| Compound | Space group | Case | Functional | Remark | Overall reaction energy per removed atom [eV] |
|---|---|---|---|---|---|
| CoCl₂(101̄4) surface | - | reaction Co* + 2 Cl* + 2 CH3OH(g) → Co vacancy + Co(OCH3)2(g) + 2 HCl(g) at a top Co atom (originally bonded to 5 Cl), 1.49 nm² surface cell | ωB97M-V//r²SCAN+rVV10 | r2SCAN+rVV10 missed its lab check on which materials etch | 4.76 |
| non-crystalline AlF₃ | - | reaction Al* + 3 F* + 3 HCl(g) → Al vacancy + AlCl3(g) + 3 HF(g) at a top Al atom (originally bonded to 5 F), 1.39 nm² surface cell | HSE06-D3(BJ)//r²SCAN+rVV10 | r2SCAN+rVV10 missed its lab check on which materials etch; one site of one small amorphous model | 4.40 |
| HfF₄(100) surface | - | reaction Hf* + 4 F* + 2 HCOOH(g) → Hf vacancy + HfF2(HCOO)2(g) + 2 HF(g) at a top Hf atom (originally bonded to 6 F), 1.52 nm² surface cell | rev-vdW-DF2//r²SCAN+rVV10 | r2SCAN+rVV10 missed its lab check on which materials etch | 3.14 |
| Cl-terminated m-HfO₂(1̄11) (9.2 Cl nm⁻²) | - | reaction Hf* + 4 Cl* + 3 CH4(g) → Hf vacancy + HfCl(CH3)3(g) + 3 HCl(g) at a top Hf atom (originally bonded to 4 O and 3 Cl), 1.31 nm² surface cell | rev-vdW-DF2//r²SCAN+rVV10 | r2SCAN+rVV10 missed its lab check on which materials etch; includes the strain of a crowded layer; may include a rearrangement of the surface | 7.22 |
| non-crystalline HfF₄ | - | reaction Hf* + 4 F* + 2 Hacac(g) → Hf vacancy + HfF2(acac)2(g) + 2 HF(g) at a top Hf atom (originally bonded to 6 F), 1.39 nm² surface cell | rev-vdW-DF2//r²SCAN+rVV10 | r2SCAN+rVV10 missed its lab check on which materials etch; one site of one small amorphous model | 1.88 |
| fluorinated monoclinic ZrO₂(1̄11) surface at a F coverage of 18.0 nm⁻² | - | reaction Zr* + 4 F* + 3 H2(g) → Zr vacancy + ZrH3F(g) + 3 HF(g) at a top Zr atom (originally bonded to already come out onto the surface, 6.4 Å from its site, and has 6 F), rebuilt surface geometry, in-plane cell area 1.33 nm² | HSE06-D3(BJ)//r²SCAN+rVV10 | r2SCAN+rVV10 missed its lab check on which materials etch; the surface has many rebuilt forms, and lower ones may exist; the surface is metastable, as it has a lower form | 9.01 |
| fluorinated α-Al2O3(0001), with 10.2 F per nm² | - | reaction Al* + 3 F* + 2 C2H6(g) → Al vacancy + AlF(C2H5)2(g) + 2 HF(g) at a top Al atom (originally bonded to 3 F and 3 O), in a rebuilt form of the surface, 1.37 nm² cell | r²SCAN+rVV10 | this method missed its lab check on which materials etch; the starting site has a lower form; the surface has many rebuilt forms, and lower ones may exist | 8.74 |
| MgCl₂(101̄4) surface | - | reaction Mg* + 2 Cl* + H(Me2amd)(g) → Mg vacancy + MgCl(Me2amd)(g) + HCl(g) (Me2amd = N,N'-dimethylacetamidinate) at a top Mg atom (originally bonded to 5 Cl), 1.56 nm² surface cell | r²SCAN+rVV10 | this method missed its lab check on which materials etch | 3.48 |
| LaF3(0001) | - | reaction La* + 3 F* + 3 Hhfac(g) → La vacancy + La(hfac)3(g) + 3 HF(g) at a top La atom (originally bonded to 9 F), 1.33 nm² cell | RPBE//r²SCAN+rVV10 | r2SCAN+rVV10 missed its lab check on which materials etch | 2.54 |
| (101̄0) surface of fluorinated wurtzite-type ZnO, 11.9 F atoms/nm² | - | reaction Zn* + 2 F* + Sn(acac)2(g) → Zn vacancy + ZnF(acac)(g) + SnF(acac)(g) at a top Zn atom (originally bonded to 4 F and 1 O), 1.34 nm² surface cell | r²SCAN+rVV10 | this method missed its lab check on which materials etch; the surface is metastable, as it has a lower form | 1.99 |
| bulk InF3 | R-3c | etch reaction InF3(s) + 2 H2(g) → InH2F(g) + 2 HF(g) | RPBE//r²SCAN+rVV10 | only r2SCAN+rVV10 has a lab check's verdict | 2.41 |
| ScF₃(100) slab at its fivefold-coordinated site | - | reaction Sc* + 3 F* + 3 Hacac(g) → Sc vacancy + Sc(acac)3(g) + 3 HF(g) at a top Sc atom (originally bonded to 5 F), 1.62 nm² surface cell | rev-vdW-DF2//r²SCAN+rVV10 | r2SCAN+rVV10 missed its lab check on which materials etch; the vacancy's form may be peculiar to r2SCAN+rVV10 | 4.07 |